Simulation summary

Crystal	Space group	Case	Theory	Remark	Isotropic hyperfine parameter A_iso of ¹⁴N [MHz]	Nitrogen-14 anisotropic hyperfine parameter (A∥ − a)/2 [MHz]	CQ(¹⁴N) [MHz]	Voronoi spin population of the atom [electrons]
beta-Si3N4	P63/m	C on N's site next to interstitial H, charge -1, spin 1/2, on the N site with 3 Si at a mean 1.74 Å, about Cs symmetry, nucleus: N with 3 Si at 1.71 to 1.74 Å, 1.74 Å from the atom with the most spin, mean of 2 alike, the higher in isotropic coupling's size of 2 such	DD-PBE0 on HSE06 geometries	this charge is never the stable one	43.5	1.56	-2.11	0.066